DFT results

Q: What does HISS+SOC give for In4LiI5 (R-3m)?
A: The calculated bandgap energy is 1.52 eV.

Q: What does GW (G0W0 from r2SCAN) give for tetragonal MgSnO2 (I4mm, No. 107)?
A: The calculated bandgap energy is 3.30 eV.

Q: What does DFT-LDA give for orthorhombic MgYGaSn (Pmmm, No. 47)?
A: The V/N is 21.2 Å³/atom.

Task: estimate the DFT-LDA result for rhombohedral Mg5Se4Te (R3m, No. 160).
Answer: CBM effective mass 0.17 m_e

Task: estimate the hybrid DFT (HSE06) result for rhombohedral GeSi3 (R-3, No. 148) (remark: doubtful).
Answer: calculated Eg^dir 0.337 eV

Task: estimate the WC result for Cs2CaCd2Se4 (C2/m).
Answer: E_f -1.30 eV/atom

Task: estimate the HISS result for tetragonal MnCuZn6 (P4/mmm, No. 123).
Answer: electronic density of states near the Fermi level (within about 0.2 eV) 0.208 states/eV per atom, near-EF spin polarization -14.81 % and highest spin moment of any atom 4.347 μB

Task: estimate the HSE03 result for trigonal Ti2N (dititanium nitride) (P-3m1, No. 164).
Answer: calculated bandgap energy 0.00 eV

Task: estimate the hybrid DFT (HSE06) result for rhombohedral SrPbF6 (strontium hexafluoroplumbate(IV)) (R-3m, No. 166).
Answer: density 5.739 g/cm3, average nearest-neighbour interatomic distance 2.137 Å, a-axis lattice constant 7.388 Å, c-axis length 7.506 Å and average nearest-neighbor distance at the 6-coordinate Pb site 2.058 Å

Task: estimate the vdW-DF2 result for tetragonal MgLu3Y2 (P4/mmm, No. 123).
Answer: V/N 30.1 Å³/atom

Q: What does DFT (PBEsol) give for trigonal BiGaSO6 (P312, No. 149)?
A: The elastic stiffness coefficient c13 is 96.99 GPa, the elastic stiffness coefficient c33 is 220.9 GPa, the elastic stiffness coefficient c44 is 76.29 GPa, the Poisson's ratio νH in the Hill approximation is 0.311, the longitudinal wave velocity of the polycrystalline aggregate is 6.244 km/s and the aggregate shear-wave velocity VS is 3.269 km/s.

Q: What does hybrid DFT (HSE06) give for hexagonal NaBeAs (P63/mmc, No. 194) (using the NaBeSb cell parameters)?
A: The calculated bandgap energy is 1.80 eV.

Q: What does EAM (force field) give for rhombohedral Pt2Au3 (R-3m, No. 166) (+2% biaxial (0001) strain at constant perpendicular cell length)?
A: The lowest optical-branch frequency at the BZ center (negative for an imaginary mode) is 24.82 1/cm.

Q: What does DFT-LDA give for rhombohedral Sb2Se2Te (R-3m, No. 166) (at p = 3 GPa) (remark: doubtful: the gap is so narrow that the bands may be crossed or inverted)?
A: The calculated bandgap energy is 0.05 eV.

Q: What does PET-MAD-S 1.6+D3(BJ) (machine-learned potential) give for tetragonal Cs2SrH4 (I4/mmm, No. 139) (remark: without LO-TO splitting)?
A: The highest optical phonon frequency at Γ is 1110 1/cm.

Q: What does BLYP give for orthorhombic Mg6ZnSn (Amm2, No. 38)?
A: The V/N is 22.9 Å³/atom.

Q: What does hybrid DFT (HSE06) give for tetragonal ScAg2Sb (P4/mmm, No. 123) (remark: doubtful: it includes the strain energy of another functional's geometry)?
A: The E_f is -0.43 eV/atom.

Task: estimate the hybrid DFT (HSE06) result for orthorhombic Hf2ZrVN4 (Pmmm, No. 47) (using the Hf2ZrTiN4 cell parameters).
Answer: total magnetic moment per atom 0.29 μB per atom

Task: estimate the hybrid DFT (HSE06) result for half-Heusler MgCuSb (using the MgRhSb cell parameters).
Answer: electronic density of states near the Fermi level (within about 0.2 eV) 0.088 states/eV per atom

Task: estimate the r2SCAN+D3(BJ) result for triclinic Zn4Se3SF4 (P1, No. 1) (remark: doubtful: it includes the strain energy of another functional's geometry).
Answer: E_mix (ref. ZnSeF and ZnSF, both C2) 1.827 meV atom⁻¹

Task: estimate the BLYP result for ScInN2 (R-3m) (at 15 GPa).
Answer: V/N 11.7 Å³/atom

Q: What does hybrid DFT (HSE06) give for tetragonal Ta3Nb3Ru2 (I4mm, No. 107)?
A: The calculated bandgap energy is 0.00 eV.

Task: estimate the optB88-vdW result for TaNb6VSe4 (I4mm) (remark: doubtful: it includes the strain energy of another functional's geometry).
Answer: E_mix (ref. TaNb3Se2 and Nb3VSe2, both P4mm) 7.527 meV atom⁻¹

Task: estimate the DFT (r2SCAN) result for monoclinic TiSi3O8 (C2/m, No. 12).
Answer: lowest optical-branch frequency at the BZ center (negative for an imaginary mode) 144.0 1/cm